Calculated properties

According to HSE06, trigonal EuCdO2H2Cl2 (space group No. 156) has a calculated energy band gap of 0.4 eV. At the r²SCAN level, tetragonal UCeN2H (space group No. 129) shows a calculated energy band gap of 0.0 eV. According to HSE06, monoclinic UTl2Cl6 (space group No. 12) has a calculated energy band gap of 3.2 eV. According to HSE06, rhombohedral VSc3Na3O8 (space group No. 166) has a calculated energy band gap of 3.0 eV.